formula & symmetry & theory & r2SCAN-calculated gap in the absence of spin-orbit effects [eV] \\
\hline
As1 Bi1 Te4 Tl2 & P2/m, no. 10 & r2SCAN meta-GGA & 0.23 \\
C$_{16}$H$_{16}$ClNO$_{3}$ & P2$_{1}$, no. 4 & r2SCAN meta-GGA & 2.64 \\
Al1 Rh1 Ru1 Ti1 & F-43m, no. 216 & r2SCAN meta-GGA & 0.08 \\
Br6 Cs1 Sn1 Y1 & P312, no. 149 & r2SCAN meta-GGA & 3.66 \\
Na3 Sc2 Te6 Y1 & C2/m, no. 12 & r2SCAN meta-GGA & 1.13 \\
C$_{13}$H$_{12}$N$_{4}$O & P-1, no. 2 & r2SCAN meta-GGA & 2.76 \\
Li8 O6 Pd1 & R-3, no. 148 & r2SCAN meta-GGA & 2.14 \\
Hg1 S4 Sc2 & Fd-3m, no. 227 & r2SCAN meta-GGA & 0.54 \\